compound, space group, theory, result
ScMg5Pt6Sn3, P31m, DFT-PBE, density 9.62 g/cm³; energy above competing phases -13 meV/atom; cohesive energy 4.40 eV/atom; states at Fermi level 0.43 per eV per atom
ordered CdGe0.5Si0.5P2, "I-4, tetragonal", DFT-r2SCAN, density 4.27 g/cm³; energy above competing phases 0 meV/atom; cohesive energy 3.26 eV/atom